First-principles data

We ran r²SCAN ΔSCF on r²SCAN+rVV10 geometries on a surface Hf atom (bonded to 6 O, and to F of the adsorbate; 1.2 Å below the adsorbate-free surface's top heavy atom) beside intact adsorbed hexafluorobutadiene on clean (001)-oriented monoclinic HfO2 surface (adsorbed at a surface density of 0.95 × 10¹⁴ per cm²) (remark: its lab check passed, but had no case like this; the surface is metastable, as it has a lower form; its calibration, in a metal, may not carry over; at best metastable, as a reacted form is lower; a bond of the surface opens; less sure for a transition metal in a compound) and found that its BE(Hf 4f7/2) relative to E_vac of the surface prior to adsorption (single-line experimental calibration) is 22.38 eV.